(101)-oriented α-cristobalite SiO2 with a single-silanol surface concentration of 4.9 × 10¹⁴ cm⁻², C atom (in C10H10O3Sc; bonded to H and 2 C; C-C 1.35 to 1.49 Å) of the adsorbed product of the step O-Sc(C5H5)2* + O3 → O-Sc(C5H5)(C5H5O3)* (earlier: ScCp3 binds at O-H and loses Cp as CpH), coverage 0.61 per nm² by r2SCAN+rVV10 (remark: the product may have lower forms) => internuclear distance of the carbon-hydrogen bond 1.08 Å, height above the topmost non-hydrogen atom of the adsorbate-free surface 2.9 Å